Computed values

| Compound | Symmetry | System | Theory | Remark | Result |
|---|---|---|---|---|---|
| CH3CH(CH2)NCCH3(a) → CH3C(CH2)NCCH3(a) + H(a) on CoSi2(110)-Co/Si | - | - | harmonic transition-state theory on r2SCAN+rVV10//rev-vdW-DF2 | the same calculation in rev-vdW-DF2 missed its lab check on barriers; the surface itself rearranges | log10 of the backward rate constant in site⁻¹ s⁻¹ at 300 °C and unit coverages 7.3 |
| monoclinic HfO2 | P21/c | Zr on Hf's site next to interstitial N, charge +2, spin 1/2, about C1 symmetry, nucleus: Hf with 7 O at 2.03 to 2.26 Å and 1 N at 2.93 Å, 2.93 Å from the atom with the most spin | PBEsol on HSE06 geometries | - | Voronoi spin population of the atom 0.010 electrons |
| reaction Si3H8* → SiH3SiH2* + SiH3* on Co/Si-terminated CoSi(100) precovered with 4.3 PF3 per nm² | - | in-plane cell area 1.17 nm² | optB88-vdW//rev-vdW-DF2 | the same calculation in rev-vdW-DF2 missed its lab check on clean surfaces' barriers; only an estimate, as no saddle converged | transition-state energy relative to the adsorbed reactant 1.44 eV; Ea,rev (from separately adsorbed products) 1.76 eV; saddle-point energy with respect to the gaseous reactant 0.19 eV; difference in gas-referenced transition-state energy between the covered and clean surfaces (covered − clean) 2.97 eV |
| third transition state in the aqueous cleavage of the Si-N bond of Si(NH2)(OH)2-NH2 (a cluster model of silicon nitride) by HF with H3PO4 | - | 3 further explicit waters, etchant at 1 mol/L, its parts already together, associative path; at this point: Si-O breaks | ωB97M-V/SMD//B3LYP-D4 | - | Wiberg bond index of the Si–N bond to the leaving group 0.48; IAO net charge q(Si) of the central atom 1.88 e; leaving-nitrogen IAO charge -0.77 e |
| clean (0001) surface of ruthenium | - | band of the antisymmetric C-H stretch of CH3 bonded to C (2 modes per cell) at the reacting site before the step Et* → CH2=CH2* + H* (earlier: Et is adsorbed alone), in-plane cell area of 1.0 nm² | r2SCAN+rVV10 | such values missed their lab check in r2SCAN+rVV10 | min. harmonic freq. in the band 3072 cm⁻¹; highest harmonic frequency in the band 3100 cm⁻¹ |
| amorphous Ga-Zn oxide (Ga:Zn = 1:1) | - | O atom (bonded to 1 Ga and 2 Zn; 3.45 Å from the defect) at an O vacancy (charge 0; the missing O was bonded to 2 Ga and 1 Zn; nearest metals Ga at 1.7 Å, Zn at 1.9 Å, Ga at 2.9 Å, Ga at 3.0 Å and Ga at 3.6 Å) | LAK on r2SCAN geometries | such values missed their lab check; a learned potential made the glass; includes a lasting rearrangement of the glass | ¹⁷O NMR quadrupolar coupling parameter C_Q 4.54 MHz |
| iridium dioxide (IrO2) | P4_2/mnm, tetragonal | rutile-type, (010)[001] shear, all other stress components relaxed | r2SCAN meta-GGA | run without spin, though a magnetic state lies lower at the highest stress | volumetric strain at a shear strain of 1.4% 0.0 %; volumetric strain at a shear strain of 3.5% 0.0 %; volumetric strain at a shear strain of 7% 0.0 %; volumetric strain at a shear strain of 10.5% -0.1 %; volumetric strain at a shear strain of 14% -0.1 %; volumetric strain at a shear strain of 17.5% -0.1 % |
| zinc-blende BP | F-43m | interstitial Ar, with the pure elements as reservoirs | HSE06 hybrid DFT | a lower state may be missing; not checked against measurements | formation energy for EF in the middle of the band gap 12.54 eV; most stable charge state with the Fermi level at midgap 0.00 e; E_form at the VBM (q = +1) 11.82 eV; E_form at the VBM (q = 0) 12.54 eV |
| the aqueous cleavage of the Si-N bond of Si(NH2)F2-N(SiH3)2 (a cluster model of silicon nitride) by HF with H3PO4 | - | 3 further explicit waters, etchant at 1 mol/L, its parts already together, associative path | ωB97M-V/C-PCM//B3LYP-D4 | this method missed its lab check; the change with temperature is unreliable; another of the molecules may react from a side branch more easily; rough, as its top isn't a saddle; ωB97M-V's Si-N barriers are far below those from measured etch rates | log₁₀(k_TST/s⁻¹) per bond (80 °C, [preassociated etchant] = 1 M) 6.1; log₁₀(k_TST/s⁻¹) per bond (160 °C, [preassociated etchant] = 1 M) 5.6 |
| reaction O2* → 2 O* on Ir(211) precovered with 1.6 hfac per nm² | - | 1.82 nm² cell, hfac: hexafluoroacetylacetonate | rev-vdW-DF2 | - | d(O–O) at the saddle point for the bond being cleaved 1.52 Å; TS imaginary mode frequency with a frozen slab (absolute value) 304 cm⁻¹; Bader charge on the adsorbate in the transition state (net) -0.75 e; ΔE_ZPE‡ for the forward reaction -0.02 eV |
| Pd_Ta in Al3Ta(110) (Al-terminated, site depth 4.0 Å) | - | - | rev-vdW-DF2 | this method missed its lab check on pure metals | substitution energy E_sub (Pd on the Ta site, elemental solid reference states) -0.02 eV |
| β-Si3N4(0001) with 6.0 NH2 and 6.0 NH per nm² | - | band of the bend of NH bonded to two Si (the 2nd highest in wavenumber of 3 such; 2 modes per cell) at the reacting site after the step N-H* + Si(nPr)Cl3 → N-Si(nPr)Cl2* + HCl, 1.5 nm² cell | DFT (PBEsol) | not checked against measurements; the product may have lower forms; rough, from few k-points | in-plane infrared intensity Ix + Iy per cell 470 km/mol |
| rutile titania | P4_2/mnm, tetragonal | Ti-site Os (OsTi), total spin moment of 0 μB in the +4 charge state and 1 μB in the +3 charge state | HISS | an unsure charge correction; depends on the cell's size; such values missed their lab check | lattice relaxation energy in charge state +4, starting from the relaxed structure of charge state +3 0.92 eV; S (q = +4, from the q = +3 geometry) 24; ħΩ (charge +4, +4/+3 configuration coordinate) 31 meV; lattice relaxation energy in charge state +3, starting from the relaxed structure of charge state +4 0.92 eV; S (q = +3, from the q = +4 geometry) 25; ħΩ (charge +3, +4/+3 configuration coordinate) 30 meV |
| Zn3 cluster adsorbed on monolayer MoS2 | - | lowest-energy geometry found, no chemical reaction with the support | r2SCAN+rVV10 | this method missed its lab check | Eb/n relative to isolated adatoms (positive = attractive) 0.28 eV; E_(N−1) + E1 − EN (adsorbed clusters and isolated adatom) 0.60 eV; energy per atom relative to the bulk metal 1.21 eV; binding energy per atom relative to free atoms (positive = bound) 0.48 eV |
| O vacancy with added F near the Si4O5N2/Si(001) interface | - | 0.6 Å deep in a-Si4O5N2, measured from interface 1 | TASK | one site in one model; shallow levels aren't counted | ground-state charge state in the p-type limit (EF at the Si VBM) 1 e; stable defect charge at the n-type limit of the Si gap (EF = E_CBM) -1 e |
| zinc-blende GaP | F-43m | Os on Ga's site, charge 0, spin 1/2, about C3v symmetry, nucleus: P with 1 Os at 2.30 Å and 3 Ga at 2.37 Å, 2.3 Å from the atom with the most spin | DD-PBE0 on HSE06 geometries | - | Voronoi spin population of the atom 0.111 electrons |